DFT results

| crystal | space group | system | method | result |
|---|---|---|---|---|
| Hg$_{3}$Se$_{4}$Sn(110) surface | Pmn2$_{1}$ | thickness t = 11.4 Å | SCAN+rVV10 | calculated energy gap 1.04 eV |
| BeTe$_{2}$Zn | P3m1 | $\mathrm{Zn_{Te}}$ (q = 0) (next to 1 Be and 3 Zn), relative to the pure elements, supercell of 36 atoms | r2SCAN | ΔE$_{f}$ 3.67 eV |